First-principles data

According to optB88-vdW//r²SCAN+rVV10, the reaction O-H* + HfCl4 → O-HfCl3* + HCl at a full inhibitor layer of trimethoxy(phenyl)silane (bound by SiPh(OMe)3 + H* → SiC8H11O2* + CH4O; 2.1 per nm²), less one molecule per cell, on a-SiO2 (4.1 OH/nm²) (1.45 nm² of surface per supercell) (remark: not checked against measurements; one patch of a glass that a learned potential made; the reference layer relaxed to a lower form; the slab has a lower form) has a transition-state energy (relative to the separated reactants) of -0.78 eV, an activation barrier (from the adsorbed state) of 0.67 eV, a shift of the transition-state energy by the inhibitor (inhibited less uninhibited surface, each at its best site) of -0.09 eV, a reaction energy (from the separated reactants to the adsorbed products) of -1.08 eV and a reaction energy (from the separated reactants to the separated products) of -0.65 eV.